First-principles data

At the ωB97X-D3(BJ) level, gaseous GaCl(OiPr)⁺ (singlet, cation of: chloro(isopropoxo)gallium) (remark: the ion is at best metastable) shows a vibrational zero-point energy of 2.715 eV. At the LDA on PBEsol geometries level, Si lattice sites left vacant at random in hexagonal TaSi2 (space group P6_222) (5.8 per 100 lattice sites, or 9% of the Si sites) shows a DOS at EF of 0.34 states/(eV atom). According to r²SCAN+rVV10, Pca2₁ ZrO2 with 6.25% Ti on the cation sites (stress-free, one quasi-random Zr30Ti2O64 cell) has a mass per unit volume of 5.953 g/cm3 and an effective infrared-active mode frequency of 294 cm-1. According to DFT-HSE06, a chlorine atom occupying a carbon lattice site in monoclinic B4C (space group Cm) (on the 2a site with 4 B neighbours at a mean 1.56 Å, with the pure elements as reservoirs) (remark: not checked against measurements) has a ΔHf (EF = E_VBM + Eg/2) of 6.84 eV, a q minimizing the formation energy E_f(q) at EF = Eg/2 above the VBM of 1 e, a defect formation energy at the valence band maximum (q = +3) of 3.17 eV, a defect formation energy at the valence band maximum (q = +2) of 3.82 eV, a defect formation energy at the valence band maximum (q = +1) of 4.94 eV and a defect formation energy at the valence band maximum (q = 0) of 7.11 eV. At the r²SCAN+rVV10 level, a Si atom (bonded to 4 F, and to O of the surface) of intact adsorbed SiF4 on amorphous Al2O3 with 7.2 F atoms/nm² (coverage 0.90 per nm²) (remark: one small patch, and a learned potential made the glass; the surface is metastable, as it has a lower form; at best metastable, as a reacted form is lower; a bond of the surface opens) shows a minimum bond distance r_min(Si–F) of 1.57 Å, a maximum bond distance r_max(Si–F) of 1.81 Å, a Si–O bond length to the surface of 1.58 Å and a perpendicular height above the outermost heavy atom of the adsorbate-free substrate of -0.7 Å. According to r²SCAN with HSE06 band edges, W on Zr's site in HfZrO4 (space group P-1) (an ordered alloy) has an E_ZPL (hole capture, initial charge +1) of 2.85 eV, a relaxation energy E_rel (hole capture, initial charge +1) of 0.86 eV, a mean phonon energy ħω for hole capture at q = +1 of 78 meV, a lower limit of the Huang-Rhys parameter for hole capture at q = +1 of 11.0, a classical barrier for nonradiative hole capture in charge state +1 of 1.15 eV and an emission linewidth at room temperature for hole capture by the +1 charge state of 0.64 eV. According to LC-ωPBE-D3(BJ)/SMD//B3LYP-D4, the cleavage by aqueous OH⁻ of the Si–N bond in the hydrogen-rich nitride or polysilazane cluster model SiH3-NHSiH3 (3 further explicit waters, etchant at 1 mol/L, associative path) (remark: this method missed its lab check; ωB97M-V's Si-N barriers are far below those from measured etch rates) has a Gibbs free energy barrier at 25 °C (largest rise from the reactants or any preceding minimum) of 48.3 kJ mol⁻¹ and a log10 of the per-bond transition state theory rate in s⁻¹ at 25 °C in 1 M etchant of 4.3. According to r²SCAN ΔSCF, a Ti atom (bonded to 1 O at 1.98 Å and 5 N at 2.09 to 2.14 Å; 2.2 Å from the defect's centre; in the electrode's outer plane) at an O vacancy (2.0 Å into the monoclinic ZrO2(010) from the electrode's outer plane) in a stack of monoclinic ZrO2(010) between TiN(001) electrodes with 5.5 more O per nm² (remark: atoms' shifts narrowly missed their lab check; one small model of the interface; includes a wider rearrangement of the stack; atoms move off their sites; the defect has rebonded away from its first site) has a Fermi-level-referenced Ti 2p3/2 binding energy (calibrated with one measured line) of 455.89 eV and a ΔBE of Ti 2p (reference: mean line inside the electrode, defect absent) of 0.85 eV. According to r²SCAN+rVV10 on rescaled rev-vdW-DF2 geometries, As substituting for one Cu atom at a depth of 2.1 Å in Cu(111) (remark: the same calculation in rev-vdW-DF2 missed its lab check on pure metals) has a substitution energy of As for Cu (As referenced to gas-phase AsH3 minus 3/2 H2, Cu to solid Cu) of -0.33 eV and an E_seg (vs. equivalent site 4.1 Å deep, negative when this site is preferred) of 0.03 eV. At the optB86b-vdW on r²SCAN geometries level, a nickel atom occupying a zirconium lattice site in cubic ZrN (space group Fm-3m) (rich limits set by the pure elements or spontaneous vacancies, ignoring other compounds) (remark: not checked against measurements) shows a solution energy of Ni under Zr-rich conditions, relative to bulk Ni of 3.57 eV and a solution energy of Ni under N-rich conditions, relative to bulk Ni of 0.75 eV. At the r²SCAN+rVV10 on rescaled rev-vdW-DF2 geometries level, atomic H on the stepped Ru(10-15) surface (1.0 H atoms/nm², most stable site) (remark: the same calculation in rev-vdW-DF2 missed its lab check on pure metals) shows a reaction energy for 1/2 H2(g) → H(ads) (negative means exothermic) of -0.76 eV. At the DFT-r2SCAN level, an O atom (bonded to 2 In and 1 Ga; 2.83 Å from the defect) at an O vacancy holding one H (charge -1; as H on metal; the missing O was bonded to 3 In and 1 Zn; nearest metals Zn at 1.6 Å, In at 1.9 Å, In at 2.4 Å, In at 2.4 Å and Ga at 3.5 Å) in amorphous InGaZnO4 (remark: such values missed their lab check; a learned potential made the glass; metals trap two of the electrons, and in HSE06 such forms are almost never as stable as charge +1) shows a ¹⁷O quadrupolar coupling constant C_Q of 5.51 MHz and an asymmetry parameter of the nuclear quadrupole interaction of 0.25. At the LAK on r²SCAN geometries level, an O atom (bonded to 2 In and 1 Zn; 2.87 Å from the defect) at interstitial H (charge -1; as H on metal; nearest metals Zn at 1.7 Å, Ga at 1.9 Å, Zn at 2.6 Å, Ga at 2.9 Å and In at 3.0 Å) in a-In–Ga–Zn–O with cation ratio In:Ga:Zn = 1:2:1 (remark: such values missed their lab check; a learned potential made the glass; usually not the lowest form at this charge; includes a lasting rearrangement of the glass) shows a ¹⁷O quadrupolar coupling constant C_Q of 5.02 MHz. According to ωB97M-V//ωB97X-D3(BJ), the gas-phase dissociative ionization e⁻ + AlMe(NCO) → AlMe⁺ + NCO + 2 e⁻ (remark: not checked against measurements) has a 0 K thermochemical threshold energy of 11.35 eV. According to rev-vdW-DF2//r²SCAN+rVV10, the etch step (*O)SiF3 + FNO(g) → *ONO + SiF4(g) (FNO breaking the last Si-O back bond; once the site has reacted with 1 HF) on F-terminated α-quartz SiO2(0001) (9.7 F/nm²) (1.44 nm² cell) (remark: r2SCAN+rVV10 missed its lab check on barriers; a lower path may exist) has a barrier height ΔE‡ above the adsorbed pre-reaction complex of 1.10 eV, a ΔETS vs. isolated reactants of 0.91 eV, a backward barrier from the surface-bound products of 1.26 eV and an overall energy barrier (largest increase from any state to a subsequent one, including desorption) of 1.10 eV. At the DFT-HSE06 level, Mg-Hf co-doped wurtzite AlN with 25% Mg and 25% Hf on the cation sites (stress-free, one quasi-random Al24Mg12Hf12N48 cell, single domain) (remark: the same calculation in r2SCAN+rVV10 missed its lab check; uncertain, as one strain is very soft) shows a 33 component of the piezoelectric strain tensor d of 50.3 pm/V, a 31 component of the piezoelectric strain tensor d of -17.3 pm/V and a 15 component of the piezoelectric strain tensor d of -2.3 pm/V. At the ωB97M-V//PBE0-D3(BJ) level, gaseous Mo(CO)5(NCMe) (NCMe: acetonitrile) shows a ground-spin-state multiplicity of 1. According to transition-state theory with Eckart tunneling on ωB97M-V//ωB97X-D3(BJ), the gas-phase ligand exchange SiBr4 + BH3 → SiHBr3 + BH2Br (remark: not checked against measurements) has a log₁₀ reaction probability per collision (100 °C, high-pressure limit) of -12.5, a log₁₀ reaction probability per collision (200 °C, high-pressure limit) of -10.6, a log₁₀ reaction probability per collision (300 °C, high-pressure limit) of -9.4 and a log₁₀ reaction probability per collision (400 °C, high-pressure limit) of -8.6. At the DFT-r2SCAN level, an In atom (bonded to 5 O at 2.03 to 2.22 Å) in a-In–Ga–Zn–O with cation ratio In:Ga:Zn = 4:1:1 (defect-free, quenched sample 3) (remark: such values missed their lab check, which had only other elements; a learned potential made the glass) shows an indium-115 quadrupolar coupling C_Q of 142 MHz and an asymmetry parameter of the nuclear quadrupole interaction of 0.62. At the r²SCAN+rVV10 level, a neutral C atom on N's site in adsorbate-free AlN(10-10) (1.23 nm² cell) shows an avg. C-host bond length (top atomic layer) of 1.91 Å, a ⟨d(C–host)⟩ for C in atomic layer 2 of 1.94 Å, an average C–host bond length for C in the third atomic layer of 1.97 Å, a mean length of the C atom's bonds to the host (in the fourth atomic layer) of 1.96 Å and a mean C-host bond distance (C in the 6th atomic layer) of 1.96 Å. At the harmonic transition-state theory on rev-vdW-DF2 level, the ring → chain transition of a C6 cluster adsorbed on the aluminum-terminated (110) face of Al3Ti (chain-C6: a chain of bare carbon atoms, ring-C6: a ring of bare carbon atoms) (remark: this method missed its lab check on barriers; the surface itself rearranges) shows a log10(kf/s⁻¹) at 200 °C of 4.1, a log10(kf/s⁻¹) at 300 °C of 5.8, a log10(kf/s⁻¹) at 400 °C of 7.0 and a log10 of the reverse rate constant in s⁻¹ at 300 °C of 0.3. According to a collision-limit estimate on ωB97M-V//PBE0-D3(BJ), the gas-phase reaction AlMe3(PMe3) → AlMe3 + PMe3 (remark: not checked against measurements) has a log10 of the upper-bound first-order rate constant (s⁻¹) in the high-pressure limit at 200 °C of 8.9, a log10 of the upper-bound first-order rate constant (s⁻¹) in the high-pressure limit at 300 °C of 10.4 and a log10 of the upper-bound first-order rate constant (s⁻¹) in the high-pressure limit at 400 °C of 11.5. At the r²SCAN with half a core hole level, an O atom (neighbours Ga at 1.92 Å (which has 5 O), In at 2.02 Å (5 O), In at 2.03 Å (6 O); 3.75 Å from the defect) at an O vacancy (charge 0; the missing O was bonded to 2 In, 1 Ga and 1 Zn; nearest metals Zn at 1.4 Å, In at 2.3 Å, In at 2.4 Å, Ga at 2.4 Å and Zn at 3.5 Å) in a-In–Ga–Zn–O with cation ratio In:Ga:Zn = 2:1:1 (remark: such values missed their lab check; a learned potential made the glass; it may ionize in a larger cell) shows an O K-edge absorption onset shift relative to the same atom without the defect of -0.41 eV and a centre-of-gravity shift of the O K-edge absorption spectrum with respect to the same atom in the defect-free cell of 0.42 eV. At the DFT-r2SCAN level, Cl_i migration in cubic RuSi (space group Pm-3m) (at the highest saddle for diffusion in three dimensions, Cl next to 4 Si and 2 Ru) shows a lower vibrational energy ħω of Cl perpendicular to the migration path (host atoms fixed) of 45 meV and a vibrational quantum of Cl for the higher of two modes orthogonal to the reaction coordinate (rigid host) of 72 meV.